Simulation summary

compound	space group	system	theory	result
trigonal AlB5N6	P3m1, No. 156	6 GPa	PET-OMat-S (machine-learned potential)	volume 6.6 Å³/atom
β-SnS	Cmcm	-	r²SCAN+rVV10	median optical excitation energy 2.849 eV